Computed values

| Formula | Symmetry | System | Method | Remark | Result |
|---|---|---|---|---|---|
| amorphous oxide with a metal composition of In:Ga:Zn = 1:3:6 | - | In atom (bonded to 5 O; to 6 O without the defect; 2.63 Å from the defect) at an O vacancy holding one H (charge +1; as H on metal; the missing O was bonded to 1 In, 2 Ga and 1 Zn; nearest metals Ga at 1.8 Å, Zn at 1.9 Å, In at 2.6 Å, Ga at 2.9 Å and Ga at 3.3 Å) | r2SCAN | such values missed their lab check, which had only other elements; a learned potential made the glass; includes a lasting rearrangement of the glass | C_Q (e²qQ/h) of ¹¹⁵In 324 MHz; electric field gradient asymmetry parameter 0.52 |
| W(110) (bare) against a-Si3N4 terminated by NH2 at 4.3 per nm² and NH at 4.3 per nm² | - | initial uptake of MoCl5 after the inhibitor tris(dimethylamino)(methyl)silane (100 Pa; a full layer wherever it stays), P_prec = 10 Pa | transition-state theory on optB88-vdW//r2SCAN+rVV10 (no better than guessing on published processes) | r2SCAN+rVV10 missed its lab check on sticking probabilities; first steps on ideal surfaces, not a film's selectivity; one patch of a glass that a learned potential made; the slab has a lower form; this approach missed its lab check on selectivity; uptake on Si3N4 may be too high; uptake on W(110) may be too high | orders of magnitude by which uptake on W(110) is faster than on Si3N4 at 250 °C 0.0; orders of magnitude by which uptake on W(110) is faster than on Si3N4 at 400 °C 0.0; orders of magnitude by which uptake on W(110) is faster than on Si3N4 at 550 °C 0.4 |
| the reaction Ru(acac)2(CO)2(g) + 2 Al(CH3)3(g) → Ru(s) + 2 Al(acac)(CH3)2(g) + 3/4 Hacac(g) + 1/4 CO2(g) | - | Hacac: acetylacetone (enol), acac: acetylacetonate | ωB97M-V with measured sublimation enthalpies | this method missed its lab check | ΔrH(298 K) -5.00 eV |
| LiPtAl2 | Fm-3m | r2SCAN lattice parameters and atomic positions | LAK | - | Sharvin conductance per unit area through the (001) plane 0.680 ×10¹⁵ S/m²; Sharvin conductance per unit area through the (110) plane 0.688 ×10¹⁵ S/m²; Sharvin conductance per unit area through the (111) plane 0.722 ×10¹⁵ S/m² |
| the reaction Mo((CH3)3CN)2(NH2)* → Mo((CH3)3CNH)((CH3)3CN)(NH)* on Mo/N-terminated β-Mo2N(001) | - | - | rev-vdW-DF2 | this method missed its lab check; the program warned about an electronic state | Ea from the adsorbed reactant 1.37 eV |
| B in place of one Ir atom 4.6 Å below the stepped Ir(211) surface | - | B relaxes off the site | r2SCAN+rVV10 on rescaled rev-vdW-DF2 geometries | the same calculation in rev-vdW-DF2 missed its lab check on pure metals | ΔE for host + BH3(g) → host with B in place of one Ir + 3/2 H2(g) + Ir(s) 0.63 eV |
| amorphous In-Ga-Zn oxide (In:Ga:Zn = 5:1:3) | - | In atom (bonded to 6 O; 3.72 Å from the defect) at interstitial H (charge -1; as H on metal; nearest metals In at 1.9 Å, In at 1.9 Å, In at 2.5 Å, In at 2.8 Å and Zn at 3.3 Å) | r2SCAN | such values missed their lab check, which had only other elements; a learned potential made the glass; usually not the lowest form at this charge | C_Q (e²qQ/h) of ¹¹⁵In -97 MHz; electric field gradient asymmetry parameter 0.78 |
| amorphous InGaZnO4 | - | Zn atom (neighbours O at 1.95, 1.98, 2.07 and 2.11 Å; H at 1.69 Å; nearest metal Zn at 2.72 Å; 1.69 Å from the defect) at interstitial H (charge 0; as H on metal; nearest metals Zn at 1.7 Å, Ga at 2.2 Å, Zn at 2.8 Å, Ga at 2.8 Å and Ga at 3.0 Å) | r2SCAN | a learned potential made the glass; this form is never the stable one in HSE06 | atomic s spin population ρs in the PAW sphere -0.013 electrons; p contribution to the atom's net spin in its projector augmented-wave (PAW) sphere 0.016 electrons; local d spin magnetization in the PAW sphere 0.076 electrons |
| (101)-oriented α-cristobalite SiO2 with a single-silanol surface concentration of 4.9 × 10¹⁴ cm⁻² | - | C atom (bonded to H, 2 C and Mg; one of 8 alike) of intact adsorbed Mg(EtCp)2, adsorbed at a surface density of 0.61 × 10¹⁴ per cm² | r2SCAN ΔSCF on r2SCAN+rVV10 geometries | not checked against measurements | core-level C 1s binding-energy shift (relative to C bonded to H, 2 C and Mg in gaseous Mg(EtCp)2, 1.42, 1.42 and 2.32 Å from its heavy neighbours) -0.95 eV; initial-state part of the C 1s shift (relative to C bonded to H, 2 C and Mg in gaseous Mg(EtCp)2, 1.42, 1.42 and 2.32 Å from its heavy neighbours) -0.31 eV; final-state (screening) part of the C 1s shift (relative to C bonded to H, 2 C and Mg in gaseous Mg(EtCp)2, 1.42, 1.42 and 2.32 Å from its heavy neighbours) -0.64 eV |
| bixbyite In2O3 | Ia-3 | H–F defect pair (H_{i}–F_{i}), energetically preferred configuration in each charge state | HSEsol | the supercell may bias an open shell's anisotropy; not checked against measurements | biaxial strain coefficient of the defect formation energy ((001) plane, tensile positive), lowest value over all orientations, charge state +1, Fermi energy at the valence-band edge -195 meV/%; maximum dE_f/dε over defect orientations for biaxial tensile strain in the (001) plane, q = +1, EF at the VBM -56 meV/%; minimum ∂E_form/∂ε over orientations, uniaxial tension along [110] with lateral relaxation, charge state +1, Fermi level at Ev -77 meV/%; maximum strain derivative of the defect formation energy over orientations, uniaxial tension along [110], charge state +1, Fermi level at the VBM 10 meV/% |
| unsupported 12-cation-layer HfO2 (101) slab cleaved from the monoclinic P21/c phase | - | no adsorbates | r2SCAN+rVV10 | not checked against measurements | layer-resolved ECoN averaged over both slab faces, cation layer 1 from the surface 4.8; layer-resolved ECoN averaged over both slab faces, cation layer 2 from the surface 5.9; layer-resolved ECoN averaged over both slab faces, cation layer 3 from the surface 6.7; layer-resolved ECoN averaged over both slab faces, cation layer 4 from the surface 6.7; layer-resolved ECoN averaged over both slab faces, cation layer 5 from the surface 6.7; layer-resolved ECoN averaged over both slab faces, cation layer 6 from the surface 6.7 |
| amorphous oxide with a metal composition of In:Ga:Zn = 1:1:2 | - | O atom (bonded to 1 Ga and 2 Zn; 2.93 Å from the defect) at an O vacancy holding one H (charge -1; as H on metal; the missing O was bonded to 2 Ga and 1 Zn; nearest metals In at 1.8 Å, Zn at 2.1 Å, Ga at 2.7 Å, In at 3.0 Å and Ga at 3.1 Å) | LAK on r2SCAN geometries | such values missed their lab check; a learned potential made the glass; it may ionize in a larger cell; metals trap two of the electrons, and in HSE06 such forms are almost never as stable as charge +1; the sign means little, as η is near 1 | NQCC C_Q for ¹⁷O -3.98 MHz |
| 4H-SiC | P63mc | O–As defect pair (O_{C}–As_{Si}), energetically preferred configuration in each charge state | DD-r2SCAN | not checked against measurements | lowest principal elastic dipole moment at charge +1 and EF = Ev (positive sign: defect expands the lattice) -4.0 eV; second-largest principal value of the elastic dipole tensor Pij at q = +1 with the Fermi level at the valence band edge (positive sign for expansion) 0.9 eV; largest principal elastic dipole component, q = +1, Fermi level referenced to and set at the VBM (positive sign for lattice dilation) 20.4 eV |
| alpha-Al2O3 | - | Li interstitial, charge state +1, free-carrier scattering neglected, defect concentration 1 × 10²⁰ cm⁻³, directionally averaged | r2SCAN + T-matrix and Boltzmann transport | this method missed its lab check on dopants that give free carriers; the defect's scattering is probably a little low | phonon thermal conductivity at 300 K with mean free paths limited to 20 nm by boundary scattering 12.1 W/(m K); phonon thermal conductivity at 300 K with mean free paths limited to 100 nm by boundary scattering 20.4 W/(m K); phonon thermal conductivity at 300 K with mean free paths limited to 1000 nm by boundary scattering 30.6 W/(m K) |
| the aqueous cleavage of the Ge-H bond of Ge(SiH3)F2-H (a cluster model of SiGe) by OH⁻ | - | 3 further explicit waters, etchant at 1 mol/L, associative path | LC-ωPBE-D3(BJ)/SMD//B3LYP-D4 | this method missed its lab check; the change with temperature is unreliable; rough, as its top isn't a saddle; ωB97M-V's barriers for Ge and SiGe are far above those from measured etch rates | common logarithm of the transition-state theory (TST) rate per bond per second in 1 molar etchant at 80 °C -7.2 |
| gaseous HfCl3Br⁺ | - | doublet, cation of: bromotrichlorohafnium | ωB97X-D3(BJ) | - | maximum Hirshfeld spin population on a single Cl atom 0.33; net Hirshfeld spin population at the Br site 0.67 |